1. gas-phase reaction HCl + Si(OSiH3)3 → H + SiCl(OSiH3)3, second reactant: a molecular model of an E′ centre, which is a threefold Si with an unpaired electron; surface modeled: silica: ωB97X-D3(BJ) ΔS_rxn at 298 K and 1 bar -48.6 J/(mol K), zero-point energy correction to the reaction enthalpy -10.0 kJ/mol
2. gas-phase formation of SiH(CH₃)₃ and AlH₂Cl from SiCl(CH₃)₃ and AlH₃ via ligand exchange: ωB97X-D3(BJ) ΔS_rxn at 298 K and 1 bar 14.8 J/(mol K), zero-point energy correction to the reaction enthalpy 6.4 kJ/mol
3. the gas-phase silylation MoF6 + SiH4 → Mo(SiH3)F5 + HF: ωB97X-D3(BJ) ΔS_rxn at 298 K and 1 bar 25.8 J/(mol K), zero-point energy correction to the reaction enthalpy 2.7 kJ/mol
4. gas-phase reaction SiCl(CH3)3 + Si(OH)(CH3)(OSiH3)2 → Si(CH3)(OSiH3)2(OSi(CH3)3) + HCl, second reactant: a molecular model of a silanol beside a methyl; surface modeled: a low-k organosilicate: ωB97X-D3(BJ) ΔS_rxn at 298 K and 1 bar -45.3 J/(mol K), zero-point energy correction to the reaction enthalpy -7.3 kJ/mol
5. abstraction reaction MoO₂Cl₂ + H → MoO₂Cl + HCl in the gas phase: ωB97X-D3(BJ) ΔS_rxn at 298 K and 1 bar 55.9 J/(mol K), zero-point energy correction to the reaction enthalpy 11.6 kJ/mol
6. abstraction reaction Ga(CH₃)₃ + Cl → Ga(CH₂)(CH₃)₂ + HCl in the gas phase: ωB97X-D3(BJ) ΔS_rxn at 298 K and 1 bar 28.8 J/(mol K), zero-point energy correction to the reaction enthalpy -15.2 kJ/mol
7. gas-phase reaction HfCpCl3 + Si(OH)(OSiH3)3 → HfCp(OH)Cl2 + SiCl(OSiH3)3, second reactant: a molecular model of a lone silanol; surface modeled: silica: ωB97X-D3(BJ) ΔS_rxn at 298 K and 1 bar 4.2 J/(mol K), zero-point energy correction to the reaction enthalpy -3.6 kJ/mol
8. gas-phase reaction HfI4 + SiH(NH2)3 → HfHI3 + SiI(NH2)3, second reactant: a molecular model of a hydride on nitride; surface modeled: silicon nitride: ωB97X-D3(BJ) ΔS_rxn at 298 K and 1 bar 23.3 J/(mol K), zero-point energy correction to the reaction enthalpy -4.4 kJ/mol